Computed values

Mg3BN3 in P4/mmm, Ga substituting for B, 1 in 8; DFT-r2SCAN; substitution energy E_sub: 3.39 eV